DFT results

| Compound | Symmetry | Method | 400–700 nm absorption cross section per volume of a sphere in water in the small-particle limit [μm²/μm³] | 700–1350 nm absorption cross section per volume of a sphere in water in the small-particle limit [μm²/μm³] |
|---|---|---|---|---|
| RuRh2Pt | R-3m, no. 166 | r²SCAN | 6.7 | 1.3 |
| Y2AgIn2 | Amm2, no. 38 | r²SCAN | 16 | 7.5 |
| Zr2Zn16Ga | R3m, no. 160 | r²SCAN | 8.3 | 4.1 |
| Hf3Zr7Ga3Sb3 | P-62m, no. 189 | r²SCAN | 15 | 4.7 |
| Hf3Ru | Immm, no. 71 | r²SCAN | 13 | 4.9 |
| MoFe4Ru | F-43m, no. 216 | r²SCAN | 9.7 | 3.1 |
| Zr3NiPt2Zn3 | P-62m, no. 189 | r²SCAN | 15 | 5.1 |
| Sc2CoAg | P4/mmm, no. 123 | r²SCAN | 19 | 8.6 |
| Y2MgIr2 | C2/c, no. 15 | r²SCAN | 14 | 5.1 |
| Nb8W | I4/mmm | r²SCAN | 12 | 4.7 |
| La2Rh3PdSi4 | P-4m2 | r²SCAN | 22 | 6.6 |
| MgPdSn | P-62m | r²SCAN | 16 | 5.7 |
| Cs2Zn3ScF12 | R-3m, no. 166 | r²SCAN | 3.2 | 6.5 |
| BaMg9Ga3 | C2/m, no. 12 | r²SCAN | 11 | 2.5 |
| ZrTi2Co | P4/mmm | r²SCAN | 12 | 4.5 |
| BaCu2BiSb | P4/nmm | r2SCAN+rVV10 | 14 | 9.4 |